| Formula | Symmetry | Case | Theory | Remark | Result |
|---|---|---|---|---|---|
| Hf3ZrSb2As2 | P-3m1, #164 | P-3m1 order with 20% unlike pairs | HSE06 | doubtful: it includes the strain energy of another functional's geometry | formation energy from the elements -1.01 eV/atom |
| tetragonal strontium hafnium oxide | I4/mcm, #140 | +1.5% uniaxial strain along [110], other dimensions held | PBEsol | doubtful: two programs disagree under PBEsol | orientationally averaged effective hole mass (harmonic average) 2.359 m_e |
| ReSnTeS2Se | Cm, #8 | - | optB88-vdW | doubtful: it includes the strain energy of another functional's geometry | formation energy from the elements -0.31 eV/atom |
| Pb3FeNb2O9 | P-3m1, #164 | - | HSE06 | - | magnetization M 0.27 Bohr magnetons per atom |